Formula & Space group & Method & Remark & Mixing energy relative to CdTiN2 and MgTiN2 in the Pna21 structure [meV atom⁻¹] \\
\hline
triclinic magnesium cadmium titanium nitride MgCd3Ti4N8 & P1 & optB88-vdW & doubtful: it includes the strain energy of another functional's geometry & 10.06 \\